First-principles data

[PET-OMat-S (machine-learned potential)] CoNi5 [Amm2]: E_f = 0.01 eV atom⁻¹
[SCAN+rVV10] MgV₂S₄ [#227], parallel (FM) spin order: calculated band-gap energy = 0.00 eV
[r2SCAN+rVV10] TiAgPtAl [#119], in the unit cell of TiCoPtAl: density of states N(E) averaged over approximately EF ± 0.2 eV = 0.337 states/eV per atom, average electron speed at the Fermi level = 2.556 10⁵ m/s
[r2SCAN+rVV10] Nb2S2SeTe, sheet: density of states N(E) averaged over approximately EF ± 0.2 eV = 0.719 states/eV per atom